We ran r²SCAN on a neutral vacant Al site (site 1 of 2) in tetragonal Al₃B₂As₅ (I4̄m2, tetragonal) (50 atoms per supercell) and found that its calculated widest DOS gap near the Fermi level EF is 0.232 eV and its calculated E_gap (HOMO-LUMO) is 0.000 eV.